Computed values

SnNi5Se2 (No. 139) was studied in HSE06, where its calculated energy band gap equals 0.00 eV. Within r²SCAN, substitutional Sn on the Pt site in CaF2-type platinum dialuminide (substitution level 1/16) (remark: doubtful) is found to have a ΔE_sub of 2.88 eV. Within LDA (VWN), a freestanding sheet of PtNa2I6 (No. 148) (layer number N = 1) is found to have a calculated lowest direct band-gap energy E_dir of 1.411 eV. A neutral P-on-Hg antisite defect in Sr2HgPBi (No. 11) (30-atom host supercell, chemical potentials taken from the elemental phases) was studied in PBEsol (remark: doubtful: it relaxed to a cell whose proportions differ from the given one's by over 8%), where its formation energy equals 0.65 eV. Ni substituting for Au in Mg2Pd9Au (P4/mmm) (1 in 4) was studied in r²SCAN, where its a equals 3.923 Å, its cell length c equals 11.83 Å, its avg. dopant–NN distance (12 neighbors) equals 2.745 Å and its relative change in volume per atom equals -0.720 %. A neutral Pt-on-Ag antisite defect (8-fold site) in PtAg3F7 (No. 8) (33-atom supercell) was studied in r²SCAN, where its M_tot per cell equals 1 μ_B and its highest spin magnetic moment among all atomic sites equals 0.521 μ_B. Within r²SCAN, a neutral vacant Ba site in SnAu2Ba2As (No. 187) (24-atom supercell) is found to have a density of states within about 0.4 eV of the Fermi energy of 0.496 states/eV per atom. Within r²SCAN, substitutional Hf on the Zr site in GaRhRuZr (No. 216) (substitution level 1/8) is found to have an a of 6.261 Å, an avg. dopant–NN distance (8 neighbors) of 2.702 Å and a relative change in volume per atom of -0.185 %. A neutral Sc vacancy in ScAgGa (P-6m2) (36-atom cell) was studied in r²SCAN, where its average displacement of first-nearest-neighbor atoms away from the defect site equals -0.027 Å and its maximum displacement of a host atom from its unrelaxed position equals 0.142 Å. A neutral Au-on-Cu antisite in Pd2Au3Cu (C2/m) (36-atom cell) was studied in HSE06, where its density of states within about 0.4 eV of the Fermi energy equals 0.266 states/eV per atom. A neutral interstitial Cu atom in NiBa3Sb2O9 (No. 164) (30-atom supercell) was studied in r2SCAN+rVV10 (remark: doubtful: the moment doesn't fit the electron count, so bands are partly filled on this k-mesh), where its M_tot per cell equals 3.122 μ_B and its highest spin magnetic moment among all atomic sites equals 1.693 μ_B. CuPd2Mg (No. 12) was studied in HSE06, where its density of states within about 0.4 eV of the Fermi energy equals 0.167 states/eV per atom. Within HSE06, substitutional Te on the As site (site 1 of 3) in Al3In5P5As3 (No. 156) (substitution level 1/9) (remark: doubtful: it includes the strain energy of another functional's geometry) is found to have a ΔE_sub of 1.16 eV. a (010)-oriented BiLaO2Se surface (No. 11) (film thickness 6.1 Å) was studied in r2SCAN+D4, where its valence band maximum below the vacuum level equals 4.47 eV. Within HISS, a (001)-oriented Zn3Ni4Mn2 surface (No. 12) (film thickness 22.1 Å) is found to have a density of states within about 0.2 eV of the Fermi energy of 0.274 states/eV per atom, a spin polarization P close to the Fermi level of -19.67 % and a highest spin magnetic moment among all atomic sites of 4.160 μ_B. Within mBEEF, a neutral Al-on-As antisite (site 4 of 6) in Al4As3Sb (P3m1) (64-atom cell) is found to have a calculated gap between the highest occupied and lowest unoccupied levels of 0.000 eV. VTaB3 (No. 63) was studied in PET-MAD-S 1.6 (machine-learned potential), where its softest optical mode frequency at q = 0 (negative if unstable) equals 129.6 cm⁻¹. Within rev-vdW-DF2, Sn3Se2S4 (No. 8) is found to have a formation enthalpy of -0.45 eV per atom. Within PBEsol, V5Mo3 (P4/mmm) is found to have a density of states within about 0.2 eV of the Fermi energy of 0.998 states/eV per atom. The (111) surface of Co8N (Fm-3m) (8.2 Å film) was studied in HISS (remark: doubtful: this k-mesh is coarse for a metal), where its workfunction equals 4.73 eV. a (001)-oriented Nb5Ta6 surface (No. 12) (film thickness 12.4 Å) was studied in HSE06, where its calculated energy band gap equals 0.00 eV. Cu substituting for Al (11-fold site) in delta-Pd2Al3 (P-3m1) (16.7% Cu) was studied in AM05, where its density of states within about 0.4 eV of the Fermi energy equals 0.351 states/eV per atom. Substitutional Ta on the Cd site in stannite-type CdCu2SiTe4 (20% Ta doping) was studied in PBEsol+SOC (remark: doubtful), where its M_tot per cell equals 0.493 μ_B, its highest spin magnetic moment among all atomic sites equals 0.304 μ_B and its largest absolute orbital contribution to an atom's magnetic moment equals 0.168 μ_B. a (101)-oriented Ag3Pd4 surface (No. 139) (film thickness 8.3 Å) was studied in r2SCAN+D3(BJ)-ATM, where its calculated energy band gap equals 0.00 eV.